compound; symmetry; case; theory; bond length O-B (at the defect) [Å]
4H-SiC; P6_3mc; O-B pair (O_{i}–B_{Si}), 4H, q = 0, point group C1 (approximately Cs); PBEsol at r²SCAN's lattice; 1.391